DFT results

- indium zinc oxide (amorphous, 1 In per 2 Zn), Zn atom (bonded to 4 O; 3.73 Å from the defect) at an O vacancy (charge +2; the missing O was bonded to 2 In and 2 Zn; nearest metals Zn at 2.2 Å, In at 2.5 Å, Zn at 2.6 Å, In at 2.6 Å and Zn at 3.3 Å): LAK on r²SCAN geometries (remark: such values missed their lab check; a learned potential made the glass) ⁶⁷Zn NQCC (C_Q) 12.4 MHz
- gallium zinc oxide (amorphous, 5 Ga per 1 Zn), Zn atom (bonded to 4 O at 1.95 to 2.02 Å), melt-quench model no. 8, without defects: r²SCAN (remark: such values missed their lab check; a learned potential made the glass) ⁶⁷Zn NQCC (C_Q) -9.0 MHz, quadrupole asymmetry parameter η 0.76
- indium zinc oxide (amorphous, 5 In per 1 Zn), Zn atom (bonded to 4 O at 1.90 to 2.07 Å), melt-quench model no. 3, without defects: HSE06 on r²SCAN geometries (remark: such values missed their lab check; a learned potential made the glass; the sign means little, as η is near 1) ⁶⁷Zn NQCC (C_Q) -19.1 MHz
- gallium zinc oxide (amorphous, 2 Ga per 1 Zn), Zn atom (with a share of the trapped electrons; neighbours O at 1.99, 2.06 and 2.12 Å; nearest metal Zn at 2.38 Å; 4.31 Å from the defect) at interstitial H (charge -1; as a hydroxyl; nearest metals Ga at 2.4 Å, Zn at 2.6 Å, Zn at 2.7 Å, Zn at 3.1 Å and Ga at 3.2 Å): r²SCAN (remark: such values missed their lab check; a learned potential made the glass; metals trap two of the electrons) ⁶⁷Zn NQCC (C_Q) -13.7 MHz, quadrupole asymmetry parameter η 0.32
- indium zinc oxide (amorphous, 1 In per 3 Zn), Zn atom (bonded to 4 O; 2.41 Å from the defect) at an O vacancy (charge +2; the missing O was bonded to 1 In and 3 Zn; nearest metals Zn at 2.2 Å, Zn at 2.4 Å, Zn at 2.4 Å, In at 2.6 Å and Zn at 3.1 Å): HSE06 on r²SCAN geometries (remark: such values missed their lab check; a learned potential made the glass) ⁶⁷Zn NQCC (C_Q) 47.1 MHz
- a-InGaZnO (In:Ga:Zn = 2:1:2), Zn atom (bonded to 4 O; 3.63 Å from the defect) at an O vacancy (charge +2; the missing O was bonded to 1 In, 1 Ga and 1 Zn; nearest metals Ga at 1.9 Å, Zn at 2.0 Å, In at 2.6 Å, Ga at 3.3 Å and Ga at 3.3 Å): HSE06 on r²SCAN geometries (remark: such values missed their lab check; a learned potential made the glass; includes a lasting rearrangement of the glass) ⁶⁷Zn NQCC (C_Q) 25.4 MHz
- a-InGaZnO (In:Ga:Zn = 1:3:6), Zn atom (bonded to 4 O at 1.94 to 2.09 Å), melt-quench model no. 6, without defects: HSE06 on r²SCAN geometries (remark: such values missed their lab check; a learned potential made the glass) ⁶⁷Zn NQCC (C_Q) 21.6 MHz
- gallium zinc oxide (amorphous, 1 Ga per 1 Zn), Zn atom (bonded to 3 O and 1 H; to 3 O without the defect; 1.64 Å from the defect) at interstitial H (charge -1; as H on metal; nearest metals Zn at 1.6 Å, Zn at 1.6 Å, Ga at 2.7 Å, Ga at 3.0 Å and Ga at 3.4 Å): r²SCAN (remark: such values missed their lab check; a learned potential made the glass; usually not the lowest form at this charge; includes a lasting rearrangement of the glass) ⁶⁷Zn NQCC (C_Q) -23.6 MHz, quadrupole asymmetry parameter η 0.82
- gallium zinc oxide (amorphous, 1 Ga per 2 Zn), Zn atom (bonded to 4 O; 3.74 Å from the defect) at an O vacancy with one H 3.9 Å away (charge -1; as H on metal; the missing O was bonded to 1 Ga and 3 Zn; the metals nearest to the vacant site are Zn at 1.5 Å, Zn at 1.6 Å, Zn at 1.8 Å, Zn at 2.0 Å and Zn at 3.3 Å): r²SCAN (remark: such values missed their lab check; a learned potential made the glass; metals trap two of the electrons, and in HSE06 such forms are almost never as stable as charge +1) ⁶⁷Zn NQCC (C_Q) -20.9 MHz, quadrupole asymmetry parameter η 0.29
- a-InGaZnO (In:Ga:Zn = 2:1:3), Zn atom (bonded to 4 O; 3.25 Å from the defect) at an O vacancy (charge 0; the missing O was bonded to 3 In and 1 Zn; nearest metals In at 2.2 Å, In at 2.3 Å, Zn at 2.4 Å, Zn at 3.2 Å and Zn at 3.2 Å): r²SCAN (remark: such values missed their lab check; a learned potential made the glass; it may ionize in a larger cell; includes a lasting rearrangement of the glass; the sign means little, as η is near 1) ⁶⁷Zn NQCC (C_Q) 19.9 MHz, quadrupole asymmetry parameter η 0.93
- amorphous In-Ga-Zn oxide (In:Ga:Zn = 4:1:1), Zn atom (bonded to 4 O at 1.85 to 2.03 Å), defect-free, quenched sample 7: r²SCAN (remark: such values missed their lab check; a learned potential made the glass) ⁶⁷Zn NQCC (C_Q) -26.7 MHz, quadrupole asymmetry parameter η 0.33
- a-InGaZnO (In:Ga:Zn = 1:2:1), Zn atom (bonded to 5 O; 3.62 Å from the defect) at an O vacancy with one H 3.9 Å away (charge -1; as H on metal; the missing O was bonded to 1 In, 2 Ga and 1 Zn; the metals nearest to the vacant site are Ga at 1.8 Å, In at 2.0 Å, In at 2.2 Å, Zn at 2.5 Å and In at 3.2 Å): LAK on r²SCAN geometries (remark: such values missed their lab check; a learned potential made the glass; the structure isn't a minimum in HSE06; metals trap two of the electrons, and in HSE06 such forms are almost never as stable as charge +1) ⁶⁷Zn NQCC (C_Q) 19.1 MHz
- indium zinc oxide (amorphous, 1 In per 5 Zn), Zn atom (bonded to 4 O; 3.76 Å from the defect) at an O vacancy holding two H (charge 0; as two H on metals; the missing O was bonded to 2 In and 2 Zn; nearest metals Zn at 2.1 Å, Zn at 2.1 Å, In at 2.2 Å, In at 2.8 Å and Zn at 3.2 Å): LAK on r²SCAN geometries (remark: such values missed their lab check; a learned potential made the glass) ⁶⁷Zn NQCC (C_Q) 25.6 MHz
- a-InGaZnO (In:Ga:Zn = 1:1:4), Zn atom (bonded to 4 O and 1 H; to 4 O without the defect; 1.67 Å from the defect) at interstitial H (charge -1; as H on metal; nearest metals Zn at 1.6 Å, Zn at 1.7 Å, Ga at 3.0 Å, Ga at 3.1 Å and Zn at 3.6 Å): HSE06 on r²SCAN geometries (remark: such values missed their lab check; a learned potential made the glass; usually not the lowest form at this charge) ⁶⁷Zn NQCC (C_Q) -16.1 MHz
- gallium zinc oxide (amorphous, 1 Ga per 5 Zn), Zn atom (bonded to 4 O and 1 H; to 4 O without the defect; 2.22 Å from the defect) at interstitial H (charge -1; as H on metal; nearest metals Zn at 1.7 Å, Zn at 1.7 Å, Zn at 2.2 Å, Zn at 2.8 Å and Zn at 3.4 Å): r²SCAN (remark: such values missed their lab check; a learned potential made the glass; usually not the lowest form at this charge; the sign means little, as η is near 1) ⁶⁷Zn NQCC (C_Q) -24.4 MHz, quadrupole asymmetry parameter η 0.99
- amorphous In-Ga-Zn oxide (In:Ga:Zn = 1:4:1), Zn atom (bonded to 4 O; 4.00 Å from the defect) at interstitial H (charge -1; as H on metal; nearest metals Ga at 1.6 Å, Ga at 2.1 Å, In at 3.1 Å, Ga at 3.3 Å and Ga at 3.4 Å): r²SCAN (remark: such values missed their lab check; a learned potential made the glass; usually not the lowest form at this charge; includes a lasting rearrangement of the glass) ⁶⁷Zn NQCC (C_Q) 29.1 MHz, quadrupole asymmetry parameter η 0.39
- a-InGaZnO (In:Ga:Zn = 2:3:1), Zn atom (bonded to 4 O; 2.82 Å from the defect) at an O vacancy holding two H (charge 0; as two H on metals; the missing O was bonded to 1 In, 2 Ga and 1 Zn; nearest metals Ga at 2.0 Å, Ga at 2.2 Å, In at 2.3 Å, Zn at 2.8 Å and Ga at 3.4 Å): HSE06 on r²SCAN geometries (remark: such values missed their lab check; a learned potential made the glass) ⁶⁷Zn NQCC (C_Q) 46.7 MHz
- a-InGaZnO (In:Ga:Zn = 3:2:1), Zn atom (bonded to 6 O; to 5 O without the defect; 3.01 Å from the defect) at interstitial H (charge -1; as a hydroxyl; nearest metals Zn at 2.4 Å, Zn at 2.6 Å, Ga at 2.7 Å, In at 2.7 Å and In at 3.0 Å): LAK on r²SCAN geometries (remark: such values missed their lab check; a learned potential made the glass; metals trap two of the electrons, and in HSE06 such forms are almost never as stable as charge +1; includes a lasting rearrangement of the glass) ⁶⁷Zn NQCC (C_Q) 13.5 MHz
- indium zinc oxide (amorphous, 1 In per 1 Zn), Zn atom (bonded to 4 O; 3.10 Å from the defect) at interstitial H (charge -1; as H on metal; nearest metals In at 1.8 Å, Zn at 2.6 Å, In at 3.1 Å, Zn at 3.1 Å and Zn at 3.1 Å): r²SCAN (remark: such values missed their lab check; a learned potential made the glass; usually not the lowest form at this charge) ⁶⁷Zn NQCC (C_Q) -29.2 MHz, quadrupole asymmetry parameter η 0.52
- amorphous In-Zn oxide (In:Zn = 2:1), Zn atom (bonded to 4 O; 3.74 Å from the defect) at an O vacancy (charge +2; the missing O was bonded to 4 In; nearest metals In at 2.4 Å, In at 2.4 Å, In at 2.7 Å, In at 2.9 Å and Zn at 3.6 Å): LAK on r²SCAN geometries (remark: such values missed their lab check; a learned potential made the glass) ⁶⁷Zn NQCC (C_Q) 14.6 MHz
- a-InGaZnO (In:Ga:Zn = 1:1:2), Zn atom (bonded to 4 O; to 5 O without the defect; 2.25 Å from the defect) at an O vacancy (charge +2; the missing O was bonded to 4 Zn; nearest metals Zn at 2.2 Å, Zn at 2.5 Å, Zn at 2.6 Å, Ga at 3.3 Å and Ga at 3.6 Å): r²SCAN (remark: such values missed their lab check; a learned potential made the glass; the sign means little, as η is near 1) ⁶⁷Zn NQCC (C_Q) 26.7 MHz, quadrupole asymmetry parameter η 0.96
- a-InGaZnO (In:Ga:Zn = 2:1:1), Zn atom (with a share of the trapped electrons; neighbours O at 1.88, 2.04 and 2.27 Å; nearest metal In at 2.80 Å; 1.6 Å from the defect) at an O vacancy with one H 2.6 Å away (charge -1; as H on metal; the missing O was bonded to 2 In and 2 Zn; the metals nearest to the vacant site are Zn at 1.6 Å, In at 1.9 Å, In at 2.1 Å, Zn at 2.5 Å and Zn at 3.5 Å): HSE06 on r²SCAN geometries (remark: such values missed their lab check; a learned potential made the glass; metals trap two of the electrons, and in HSE06 such forms are almost never as stable as charge +1; the sign means little, as η is near 1) ⁶⁷Zn NQCC (C_Q) 26.8 MHz, quadrupole asymmetry parameter η 0.95